DFT-LDA predicts that zinc blende GaN co-doped with 8.33% Ca and 4.17% Ta on the cation sites (zero stress, one Ga42Ca4Ta2N48 special quasirandom structure (SQS)) (remark: not checked against measurements) has an a-axis lattice constant of 4.530 angstrom. HSE06 hybrid DFT gives a near-interface interstitial H atom in the pseudomorphic Al0.5Ga0.5N-on-GaN(0001) stack (within GaN at 5.3 Å from interface 1, formed by its Ga face (0001) and Al0.5Ga0.5N, bonding changes from 1 N at charge +1 to 3 Ga at charge -1) (remark: one site in one model; one charge is only metastable; this method missed its lab check) an Et − Ev (+1/0), GaN of 3.79 eV, a distance below the GaN CBM of the Fermi level at which charge states +1 and 0 have equal formation energy of -0.58 eV, an Et − Ev (+1/0), Al0.5Ga0.5N of 4.25 eV and a distance below the Al0.5Ga0.5N CBM of the Fermi level at which charge states +1 and 0 have equal formation energy of -0.10 eV. DD-r²SCAN gives the Y_Ge defect in rutile GeO2 (lowest-energy configuration for each charge state) (remark: not checked against measurements) a relaxation volume of the defect with charge 0 of 16.4 Å3. r²SCAN+rVV10 predicts that the etch step (*O)2SiF2 + CH2F2(g) → (*O)SiF3 + *OCH2F (CH2F2 breaking the Si-O back bond) on α-quartz SiO2(0001) slab at a geminal hydroxyl coverage of 9.7 OH/nm² (1.44 nm² surface cell) has a change in zero-point energy from the adsorbed reactant to the transition state of -0.04 eV, a ZPE(TS) − ZPE(separated reactants) of -0.01 eV, a ZPE(adsorbed reactant state) − ZPE(separated reactants) of 0.03 eV and a zero-point vibrational energy (ZPVE) contribution to the reaction energy from isolated reactants to product of 0.08 eV. TASK on r²SCAN+rVV10 geometries gives a shorted capacitor of tetragonal (P4mm) KNbO3 (001) between Al(001) electrodes (17 cation planes thick, ending in NbO2, fcc Al strained to fit the film, abrupt single-domain model) (remark: the same calculation in r2SCAN+rVV10 missed its lab check; sensitive to the k-mesh; carriers spilled into the film in r2SCAN+rVV10, so barriers and fields reflect a pinned band edge, not the interface; includes any change in the interface's bonding) an n-type Schottky barrier for P away from the electrode relative to P toward it of -0.01 eV. PBE0-D3(BJ)//ωB97X-D3(BJ) predicts that the gas-phase dissociative ionization e⁻ + MeSO3H → CH3SO3⁺ (rearranged) + H + 2 e⁻ (parent molecule: methanesulfonic acid) (remark: not checked against measurements) has a thermochemical threshold at 0 K of 13.15 eV. LAK + Boltzmann transport with a constant mean free path predicts that BaAu2Sn2 (space group P4/nmm) (r2SCAN structure) (remark: the same calculation in r2SCAN missed its lab check; so anisotropic that a polycrystal's value can lie far from the mean) has an apparent carrier concentration from the magnitude of the mean Hall coefficient at 295 K of 3.09 ×10²² cm⁻³ and a Hall-effect mobility at 295 K per nm of carrier mean free path of 1.27 cm2/V·s. rev-vdW-DF2//r²SCAN+rVV10 predicts that the reaction N-H* + MoO2Cl2 → N-MoOCl2(OH)* on TiN(111), with a full layer of NH in the places of the next N (0.93 nm² cell) (remark: r2SCAN+rVV10 missed its lab check on barriers) has an ETS relative to the separated reactants of -0.08 eV.